{"formula": "IrTeI", "sg": "#216", "xc": "r2SCAN+rVV10", "volume [A^3/atom]": 29.4}
{"formula": "NbVF6", "sg": "P-31c", "xc": "DFT (PBE)", "max. atomic moment [μB]": 2.02, "magnetisation μ0M [T]": 0.42, "magnitude of the spin polarization at the Fermi level [%]": 100, "energy of the lowest non-ferromagnetic order relative to the ferromagnetic state [meV per magnetic atom]": 3}
{"formula": "RbAgZnBr4", "sg": "#82", "xc": "DFT (r2SCAN)", "total magnetic moment per atom [μB per atom]": 0.00}
{"formula": "SnAs2S", "sg": "Pmn21", "xc": "vdW-DF-cx", "calculated VBM–CBM gap [eV]": 0.00}